At the PBEsol (partly with r²SCAN force constants) + T-matrix and Boltzmann transport level, substitutional yttrium on the aluminum site in zinc-blende AlP (charge q = 0, n_def = 1×10²⁰ cm⁻³) (remark: the same calculation in r2SCAN missed its lab check; from a small supercell, whose images affect the defect strongly) shows a 200 K lattice thermal conductivity of 49.7 W/(m·K), a 400 K lattice thermal conductivity of 28.3 W/(m·K) and a 600 K lattice thermal conductivity of 19.9 W/(m·K). According to HSE06 (partly with r²SCAN force constants) + T-matrix and Boltzmann transport, substitutional potassium on the magnesium site in rock-salt MgO (q = -1, defect density 1×10²⁰ cm⁻³, without phonon-carrier scattering) (remark: the same calculation in r2SCAN missed its lab check on dopants that give free carriers; the defect's scattering is probably a little low) has a 200 K lattice thermal conductivity of 66.1 W/(m·K), a 400 K lattice thermal conductivity of 32.8 W/(m·K) and a 600 K lattice thermal conductivity of 21.5 W/(m·K). At the PBEsol (partly with r²SCAN force constants) + T-matrix and Boltzmann transport level, a substitutional vanadium dopant in cubic diamond (C) (off-centre V configuration, q = +1, n_def = 1 × 10^20 cm^-3, phonon–electron scattering omitted) (remark: the same calculation in r2SCAN missed its lab check on dopants that give free carriers; from a small supercell, whose images affect the defect strongly) shows a 200 K lattice thermal conductivity of 1090 W/(m·K), a 400 K lattice thermal conductivity of 459 W/(m·K) and a 600 K lattice thermal conductivity of 381 W/(m·K). At the r²SCAN + Boltzmann transport (3- and 4-phonon and isotope scattering) level, β-Ga2O3 (isotropic average) (remark: not checked against measurements) shows a 200 K lattice thermal conductivity of 32.0 W/(m·K), a 300 K lattice thermal conductivity of 18.7 W/(m·K), a 400 K lattice thermal conductivity of 13.4 W/(m·K) and a 600 K lattice thermal conductivity of 8.57 W/(m·K). As measured, Ga2O3 (C2/m) has a thermal conductivity of 0.2 W/(cm K), or 20 W/(m K) (β). According to r²SCAN + T-matrix and Boltzmann transport, substitutional cadmium on the aluminum site in sapphire (Al2O3) (q = -1, defect density 1×10²⁰ cm⁻³, without phonon-carrier scattering, orientational average) (remark: this method missed its lab check on dopants that give free carriers; the defect's scattering is probably a little low; may not be converged in the phonon mesh) has a 200 K lattice thermal conductivity of 44.5 W/(m·K), a 400 K lattice thermal conductivity of 21.0 W/(m·K) and a 600 K lattice thermal conductivity of 14.4 W/(m·K). According to r²SCAN + T-matrix and Boltzmann transport, substitutional carbon on the tin site in cassiterite (SnO2) (neutral, off-site C, vacancy–interstitial-like, defect concentration 1×10²⁰ cm⁻³, directionally averaged) (remark: this method missed its lab check) has a 200 K lattice thermal conductivity of 32.3 W/(m·K), a 400 K lattice thermal conductivity of 19.3 W/(m·K) and a 600 K lattice thermal conductivity of 14.1 W/(m·K). At the r²SCAN + T-matrix and Boltzmann transport level, substitutional lead on the carbon site in 4H-SiC (4H structure, h site of the C sublattice, 1e20 uncharged defects per cm³, mean over all directions) (remark: this method missed its lab check) shows a 200 K lattice thermal conductivity of 159 W/(m·K), a 400 K lattice thermal conductivity of 101 W/(m·K) and a 600 K lattice thermal conductivity of 76.3 W/(m·K). According to r²SCAN + T-matrix and Boltzmann transport, the As vacancy in B3 AlAs (q = +1, defect density 1×10²⁰ cm⁻³, without phonon-carrier scattering) (remark: this method missed its lab check on dopants that give free carriers; the defect's scattering is probably a little low; a lower structure may have been missed; this charge state may not be the stable one; rough, as an atom is too loosely held to be harmonic) has a 200 K lattice thermal conductivity of 26.4 W/(m·K), a 400 K lattice thermal conductivity of 17.9 W/(m·K) and a 600 K lattice thermal conductivity of 13.9 W/(m·K). At the HSE06 (partly with r²SCAN force constants) + T-matrix and Boltzmann transport level, substitutional tantalum on the zinc site in zincite (ZnO) (q = +3, defect density 1×10²⁰ cm⁻³, without phonon-carrier scattering, orientational average) (remark: the same calculation in r2SCAN missed its lab check on dopants that give free carriers; the defect's scattering is probably a little low) shows a 200 K lattice thermal conductivity of 30.5 W/(m·K), a 400 K lattice thermal conductivity of 18.0 W/(m·K) and a 600 K lattice thermal conductivity of 12.9 W/(m·K). According to HSE06 (partly with r²SCAN force constants) + T-matrix and Boltzmann transport, Hf on Ga's site in ZnInGaO4 [R3m] (ordered model, charge +1, no free-carrier scattering, 1e20 defects/cm³, averaged over directions) (remark: the same calculation in r2SCAN missed its lab check on dopants that give free carriers; the defect's scattering is probably a little low; the real, disordered material conducts heat much less well) has a 200 K lattice thermal conductivity of 34.7 W/(m·K), a 400 K lattice thermal conductivity of 15.7 W/(m·K) and a 600 K lattice thermal conductivity of 10.2 W/(m·K). At the r²SCAN + T-matrix and Boltzmann transport level, Ru on B's site in BN [F-43m] (charge +1, no free-carrier scattering, 1e20 defects/cm³) (remark: this method missed its lab check on dopants that give free carriers; the defect's scattering is probably a little low) shows a 200 K lattice thermal conductivity of 424 W/(m·K), a 400 K lattice thermal conductivity of 312 W/(m·K) and a 600 K lattice thermal conductivity of 266 W/(m·K). According to PBEsol (partly with r²SCAN force constants) + T-matrix and Boltzmann transport, substitutional zirconium on the silicon site in zinc-blende Ge0.5Si0.5 (ordered host, charge-neutral defect with zirconium relaxed off-center, defect density 1E20/cm³) (remark: the same calculation in r2SCAN missed its lab check; from a small supercell, whose images affect the defect strongly; the real, disordered material conducts heat much less well) has a 200 K lattice thermal conductivity of 45.4 W/(m·K), a 400 K lattice thermal conductivity of 26.7 W/(m·K) and a 600 K lattice thermal conductivity of 20.1 W/(m·K). According to HSE06 (partly with r²SCAN force constants) + T-matrix and Boltzmann transport, aluminum at an interstitial site in diamond cubic Si [Fd-3m, No. 227] (q = +1, defect density 1×10²⁰ cm⁻³, without phonon-carrier scattering) (remark: the same calculation in r2SCAN missed its lab check on dopants that give free carriers; from a small supercell, whose images affect the defect strongly) has a 200 K lattice thermal conductivity of 180 W/(m·K), a 400 K lattice thermal conductivity of 83.8 W/(m·K) and a 600 K lattice thermal conductivity of 56.1 W/(m·K). At the PBEsol (partly with r²SCAN force constants) + T-matrix and Boltzmann transport level, In on Zr's site in monoclinic ZrO2 [P21/c] (charge -1, no free-carrier scattering, 1e20 defects/cm³, averaged over directions) (remark: the same calculation in r2SCAN missed its lab check on dopants that give free carriers; the defect's scattering is probably a little low; the host's anharmonic force constants fit less well than usual) shows a 200 K lattice thermal conductivity of 15.7 W/(m·K), a 400 K lattice thermal conductivity of 7.55 W/(m·K) and a 600 K lattice thermal conductivity of 5.23 W/(m·K). At the r²SCAN + T-matrix and Boltzmann transport level, substitutional zinc on the aluminum site in 2H-AlN (q = -1, defect density 1×10²⁰ cm⁻³, without phonon-carrier scattering, orientational average) (remark: this method missed its lab check on dopants that give free carriers; the defect's scattering is probably a little low) shows a 200 K lattice thermal conductivity of 255 W/(m·K), a 400 K lattice thermal conductivity of 127 W/(m·K) and a 600 K lattice thermal conductivity of 87.6 W/(m·K). At the PBEsol (partly with r²SCAN force constants) + T-matrix and Boltzmann transport level, substitutional hydrogen on the oxygen site in baddeleyite-type HfO2 (O_3c site, defect charge +1, N_def = 1×10²⁰ cm⁻³, scattering by carriers omitted, directional average) (remark: the same calculation in r2SCAN missed its lab check on dopants that give free carriers; the defect's scattering is probably a little low; the host's anharmonic force constants fit less well than usual) shows a 200 K lattice thermal conductivity of 19.3 W/(m·K), a 400 K lattice thermal conductivity of 9.01 W/(m·K) and a 600 K lattice thermal conductivity of 6.10 W/(m·K).